r2SCAN predicts that Li6CdIn (Amm2) has an unscreened intraband plasma energy of 4.72 eV, a lowest bare plasma energy over all polarisations of 4.03 eV, a position of the lowest plasmon resonance of 9.84 eV, a plasmonic quality factor −ε1/ε2 at 633 nm of 0.82, an absorptance averaged over the solar spectrum in the opaque limit of 27 % and a daylight transmission at 10 nm thickness of 35 %.
r2SCAN predicts that Lu5Sn3 intermetallic (#193) has an unscreened intraband plasma energy of 2.00 eV, a lowest bare plasma energy over all polarisations of 1.94 eV, a position of the lowest plasmon resonance of 14.39 eV, an absorptance averaged over the solar spectrum in the opaque limit of 50 %, a daylight transmission at 10 nm thickness of 21 % and a width of the hyperbolic frequency range of 0.00 eV.
r2SCAN gives MgPd12Bi3 intermetallic (#123) an unscreened intraband plasma energy of 2.36 eV, a lowest bare plasma energy over all polarisations of 1.71 eV, a plasmonic quality factor −ε1/ε2 at 633 nm of 0.08, an absorptance averaged over the solar spectrum in the opaque limit of 37 %, a daylight transmission at 10 nm thickness of 13 % and a width of the hyperbolic frequency range of 0.00 eV.
r2SCAN predicts that TiCu4ZnAl2 intermetallic (#123) has an unscreened intraband plasma energy of 4.89 eV, a lowest bare plasma energy over all polarisations of 4.21 eV, a position of the lowest plasmon resonance of 15.26 eV, a plasmonic quality factor −ε1/ε2 at 633 nm of 0.14, an absorptance averaged over the solar spectrum in the opaque limit of 40 % and a daylight transmission at 10 nm thickness of 23 %.
r2SCAN gives V2ZnC (P63/mmc) an unscreened intraband plasma energy of 2.27 eV, a position of the lowest plasmon resonance of 14.57 eV, an absorptance averaged over the solar spectrum in the opaque limit of 44 %, a daylight transmission at 10 nm thickness of 20 %, a width of the hyperbolic frequency range of 0.00 eV and an average imaginary part of the interband relative permittivity (800–2500 nm) of 42.
r2SCAN predicts that TiAg2 intermetallic (#129) has an unscreened intraband plasma energy of 4.99 eV, a lowest bare plasma energy over all polarisations of 4.54 eV, a position of the lowest plasmon resonance of 9.52 eV, a plasmonic quality factor −ε1/ε2 at 633 nm of 0.29, an absorptance averaged over the solar spectrum in the opaque limit of 33 % and a daylight transmission at 10 nm thickness of 18 %.
r2SCAN gives CuPdPtSe4 (Imma) an unscreened intraband plasma energy of 2.85 eV, a lowest bare plasma energy over all polarisations of 2.74 eV, a position of the lowest plasmon resonance of 19.14 eV, an absorptance averaged over the solar spectrum in the opaque limit of 51 %, a daylight transmission at 10 nm thickness of 24 % and a width of the hyperbolic frequency range of 0.00 eV.
r2SCAN gives DyNi2B2 (dysprosium nickel boride) (#15) an unscreened intraband plasma energy of 3.48 eV, a lowest bare plasma energy over all polarisations of 2.67 eV, a position of the lowest plasmon resonance of 16.89 eV, a plasmonic quality factor −ε1/ε2 at 633 nm of 0.03, an absorptance averaged over the solar spectrum in the opaque limit of 44 % and a daylight transmission at 10 nm thickness of 29 %.
r2SCAN predicts that Pd4PtAu3 (I4/mmm) has an unscreened intraband plasma energy of 5.65 eV, a lowest bare plasma energy over all polarisations of 5.34 eV, a plasmonic quality factor −ε1/ε2 at 633 nm of 0.63, an absorptance averaged over the solar spectrum in the opaque limit of 30 %, a daylight transmission at 10 nm thickness of 25 % and a width of the hyperbolic frequency range of 0.00 eV.
r2SCAN gives ScRe2O6 (scandium rhenium oxide) (#14) an unscreened intraband plasma energy of 2.23 eV, a lowest bare plasma energy over all polarisations of 0.65 eV, a position of the lowest plasmon resonance of 11.41 eV, a plasmonic quality factor −ε1/ε2 at 633 nm of 0.20, an absorptance averaged over the solar spectrum in the opaque limit of 62 % and a daylight transmission at 10 nm thickness of 71 %.
r2SCAN+rVV10 gives BaAg2GaSe4 (barium silver gallium selenide) (#23) an unscreened intraband plasma energy of 2.02 eV, a lowest bare plasma energy over all polarisations of 1.78 eV, a position of the lowest plasmon resonance of 13.82 eV, an absorptance averaged over the solar spectrum in the opaque limit of 76 %, a daylight transmission at 10 nm thickness of 78 % and a width of the hyperbolic frequency range of 0.00 eV.
r2SCAN gives Ba4Ag2O (barium silver oxide) (#139) an unscreened intraband plasma energy of 2.41 eV, a lowest bare plasma energy over all polarisations of 1.76 eV, a position of the lowest plasmon resonance of 2.23 eV, a photon-energy span of the clear window above the plasmon of 0.00 eV, a plasmonic quality factor −ε1/ε2 at 633 nm of 0.24 and an absorptance averaged over the solar spectrum in the opaque limit of 50 %.